amorphous InGaZnO<sub>4</sub> with 6.9 OH per 100 Å² of surface, tricarbonyl(trimethylenemethane)ruthenium adsorbed, 1.16 nm² slab cell, gas phase at 10 Pa; transition-state theory on HSE06-D3(BJ)//r2SCAN+rVV10 (remark: not checked against measurements; one patch of a glass that a learned potential made; the slab has a lower form); log10 of the equilibrium fractional coverage by the intact molecule, ignoring reactions (250 °C): -5.5
amorphous SiO<sub>2</sub> with 4.1 OH per 100 Å² of surface, reaction GeH4 → GeH3* + H* (with the H going to the surface's O, opening one of the surface's Si-O bonds), supercell area of 1.45 nm²; rev-vdW-DF2//r2SCAN+rVV10 (remark: not checked against measurements; one patch of a glass that a learned potential made; the reference surface relaxed to a lower form; the slab has a lower form); reaction energy (from the separated reactants to the adsorbed products): 0.55 eV